With r2SCAN meta-GGA, we obtain for Si3P4 in I-42m a ΔEf of -0.15 eV per atom.

With r2SCAN meta-GGA, we obtain for TiGaAl in I41/amd a ΔEf of -0.48 eV per atom.

Calculations on Sc2CoZn in P4/mmm with r2SCAN meta-GGA yield a ΔEf of -0.38 eV per atom.

With r2SCAN meta-GGA, we obtain for AgMgGaSe3 in Cc a ΔEf of -0.83 eV per atom.

With r2SCAN meta-GGA, we obtain for Eu2IrGa3 in P63/mmc a ΔEf of -0.69 eV per atom.

Calculations on AlTi2V2N3 in P63/mmc (NM calculation) with r2SCAN meta-GGA yield a ΔEf of -1.41 eV per atom.

Calculations on BaPdGe3 in I4mm with r2SCAN meta-GGA yield a ΔEf of -0.59 eV per atom.

Calculations on Hf2CSb in P63/mmc with r2SCAN meta-GGA yield a ΔEf of -0.83 eV per atom.

With r2SCAN meta-GGA, we obtain for TcCuAl2 in P4/mmm a ΔEf of -0.42 eV per atom.

With r2SCAN meta-GGA, we obtain for Ti6BeBi2 in P-62m a ΔEf of -0.23 eV per atom.

With r2SCAN+U, we obtain for TiV2O4 in Cmmm a ΔEf of -2.63 eV per atom.

With r2SCAN+rVV10, we obtain for AgHg2BSe4 in I-4 a ΔEf of -0.16 eV per atom.